Computed values

Q: What does PET-OMat-S (machine-learned potential) give for the (1 1 0) surface plane of V2RhPt3 in Pmm2 (6.6-Å-thick slab)?
A: The E_surf is 1.93 J m-2.

Q: What does HISS give for the (0 0 1) surface plane of TiNb10 in C2/m (12.3-Å-thick slab) (remark: doubtful: it includes the strain energy of another functional's geometry)?
A: The E_surf is 2.72 J m-2.

Q: What does HISS give for the (11-20) surface plane of SnGe4Se4Te in R3m (6.0-Å-thick slab) (remark: doubtful: it includes the strain energy of another functional's geometry)?
A: The E_surf is 0.32 J m-2.

Q: What does r2SCAN+D3(BJ)-ATM give for the (1 1 0) surface plane of VMo in Fd-3m (17.2-Å-thick slab)?
A: The E_surf is 3.19 J m-2.